Simulation summary

orthorhombic EuAu in #63
functional: PET-OMat-S (machine-learned potential)
V/N: 27.9 Å³ per atom

orthorhombic SnPtSe4 in #74
functional: HSE06
calculated energy band gap: 1.05 eV